Computed values

Calculations on Co2AlGa2 (P-3m1, No. 164) (at the lattice parameters of Co2AlSi2) with MACE-MPA-0 (machine-learned potential) yield a bulk modulus K of 222 GPa.

With DFT-PBEsol, we obtain for NiCo (Pmma, No. 51) (at a pressure of 9 GPa) an a-axis lattice constant of 3.930 angstrom, a unit-cell edge length b of 2.407 angstrom, a c-axis lattice parameter of 4.236 angstrom, a volumetric mass density of 9.747 g/cm³, an average nearest-neighbor distance of 2.394 angstrom and a mean bond length between the Co site and its 12 nearest neighbours of 2.420 angstrom.